Crystal  Symmetry  System  Theory  Remark  Result
reaction HF* → F* + H* on Si-terminated PtSi(011) (axes b < a < c) precovered with 5.7 F per nm²  -  slab area 1.58 × 10⁻¹⁴ cm² per cell  harmonic transition-state theory on RPBE//rev-vdW-DF2  the surface itself rearranges; counts from the reactant's rearranged layer; the top may be too high, as its layer is in a higher form than the reactant's  log10 of the reactive sticking probability at 300 °C, assuming no blocking by the layer -13.5
H$_{3}$PO$_{4}$-aided aqueous reaction of water with the SiGe model cluster GeH(SiH$_{3}$)(OH)-SiH$_{3}$ that breaks the Ge–Si bond  -  3 additional explicit water molecules, 1 M etchant, direct pathway without adduct formation  ωB97M-V/C-PCM//B3LYP-D4  this method missed its lab check  G$_{rel}$ of the reactant complex (RC) at 25 °C, with the infinitely separated reactants set to zero 28.7 kJ mol⁻¹; free energy of TS1 with respect to the isolated reactants at 25 °C (Ge–O bond forming, Ge–Si bond breaking, hydrogen transfer) 176.0 kJ mol⁻¹; free energy of the first intermediate with respect to the isolated reactants, bond cleaved and a new group attached to the central atom, 25 °C 175.2 kJ mol⁻¹; Gibbs energy of the 2nd intermediate with respect to the infinitely separated reactants at 25 °C (bond ruptured, new group attached to the centre) 174.8 kJ mol⁻¹; free energy of the product complex with respect to the isolated reactants at 25 °C -3.3 kJ mol⁻¹
reaction MoO2(acac)2(g) + 6 SiH4(g) → Mo(s) + 2 CH2CCHCCH(g) + 6 SiO(g) + 15 H2(g)  -  acac: acetylacetonate  ωB97M(2) with measured sublimation enthalpies  the same calculation in ωB97M-V missed its lab check  Δ$_{r}$H(298 K) 14.75 eV
intermediate in the aqueous cleavage of the Y-O bond of Y(OH)2(H2O)-OY(OH)2(H2O) (a cluster model of Y2O3) by H2O2 (keeping its O-O bond)  -  3 further explicit waters, etchant at 1 mol/L, a path on which the metal first binds the new group; at this point: with the bond whole and a new group other than water on the metal  B3LYP-D4/C-PCM  -  Y–O distance to the leaving group 2.261 angstrom
beta-Si3N4  P63/m  Y on Si's site  r²SCAN  -  Bader charge on Y for defect charge state q = -3 2.03 e
ZnTe  F-43m  -  r²SCAN  -  Te Bader charge in its TeZn_4 coordination unit -0.59 e; Zn Bader charge in its ZnTe_4 coordination unit 0.59 e
near-interface V_As in a pseudomorphic In$_{0.5}$Al$_{0.5}$As/In$_{0.5}$Ga$_{0.5}$As(001) heterostructure  -  2.2 Å from interface 1 on the In$_{0.5}$Al$_{0.5}$As side, at a site with 2 Al and 2 In nearest neighbours  r²SCAN  one site in one model; one charge is only metastable; the same calculation in HSE06 missed its lab check  E(+3/+1) − E$_{V}$, with E$_{V}$ of In$_{0.5}$Ga$_{0.5}$As -0.54 eV; E(+1/0) − E$_{V}$, with E$_{V}$ of In$_{0.5}$Ga$_{0.5}$As 0.58 eV; E(+1/-1) − E$_{V}$, with E$_{V}$ of In$_{0.5}$Ga$_{0.5}$As 0.53 eV; E(0/-1) − E$_{V}$, with E$_{V}$ of In$_{0.5}$Ga$_{0.5}$As 0.48 eV
one Ta atom replacing an Co atom in the topmost plane of the spin-polarized, ferromagnetic Co(0001) surface  -  -  rev-vdW-DF2  this method missed its lab check on pure metals  substitution energy of Ta for Co relative to solid Ta and ferromagnetic bulk Co -0.02 eV; impurity segregation energy, E(this site) − E(same site type 4.0 Å deep) -0.03 eV